When Ag5Pd5Sn2 (Pmmm) (1 + 1 superlattice) is calculated with r2SCAN meta-GGA, the k at 193 nm is 1.552.
When BaAgSb (P6<sub>3</sub>/mmc) is calculated with DFT (PBEsol), the K<sub>0</sub> is 46 GPa.
When LuSe<sub>2</sub> (P4/nmm) is calculated with LAK, the density of states within about 0.4 eV of the Fermi energy is 0.129 states/eV per atom.
We ran DFT (PBEsol) on Ti<sub>2</sub>Nb<sub>2</sub>MoCo<sub>3</sub> (P4/mmm) (4 + 4 superlattice) and found that its calculated bandgap energy is 0.00 eV.